perovskite VTbO3 [Pnma, No. 62], element: V by r²SCAN+U+V -> average linear-response Hubbard U (r2SCAN) 5.75 eV, average metal–ligand intersite Hubbard V from linear response (r2SCAN) 0.93 eV
trigonal GaNbTiC [P-3m1, No. 164] by DFT (r2SCAN) -> bulk modulus B 170 GPa
rhombohedral Mo2W3Nb2 [R-3m, No. 166] by DFT (r2SCAN) -> ΔE_H2O* (r2SCAN) -0.84 eV, ΔE_NH3* (r2SCAN) -1.13 eV, r²SCAN relative adsorption energy ΔΔE_ads(H2O − NH3) 0.29 eV
tetragonal ordered Mg0.5Hg0.5Te [I-42d, No. 122] by HSE06+D3 -> calculated smallest direct band-gap energy Eg,dir 1.77 eV, calculated electronic band gap Eg with SOC included 1.48 eV, ρ 6.07 g/cc, energy above the lowest-energy combination of other phases 45 meV/atom
tetragonal Hf4Sr3BaO12(201) slab [P4/mmm, No. 123] by DFT (r2SCAN) -> surface energy per unit area 1.42 J/m^2
orthorhombic Al2Ti(010) slab [Cmmm, No. 65] by DFT (r2SCAN) -> workfunction 4.32 eV
Y3Cu3Sb4 [I-43d], (310) surface by r²SCAN+rVV10 -> surface energy per unit area 1.25 J/m^2
monoclinic RuAsS [P21, No. 4], neutral arsenic vacancy (V_As) by r²SCAN+rVV10 -> net moment change per monovacancy (ΔM_vac) 0.00 μB